Computed values

Fe2CrVO6 (space group R3) | r2SCAN meta-GGA | maximum atomic magnetic moment μ_max 3.73 μB | μ_0M_s 0.59 T | energy of the lowest non-ferromagnetic order relative to the ferromagnetic state -63 meV per magnetic atom
NiMnS2 (space group R3m) | r2SCAN+rVV10 | density 4.35 g/cm3 | energy of cohesion 4.33 eV atom⁻¹